With r2SCAN ΔSCF on r2SCAN+rVV10 geometries, we obtain for a surface Ru atom (bonded to 6 Al and 4 Ru, and to W of the adsorbate; 0.1 Å above the adsorbate-free surface's top heavy atom) beside reacted WF6 (split into F4W (on Al and Ru) and 2 × F (on Al and Ru)) on pristine RuAl(110) (surface coverage 1.00 nm⁻²) (remark: its lab check passed, but had no case like this; other products may be lower) a ΔEB(Ru 3d5/2) relative to the substrate line of 0.83 eV, an initial-state Ru 3d5/2 chemical shift referenced to the substrate signal of 0.64 eV and a relaxation contribution to the Ru 3d5/2 chemical shift with respect to the substrate peak of 0.19 eV.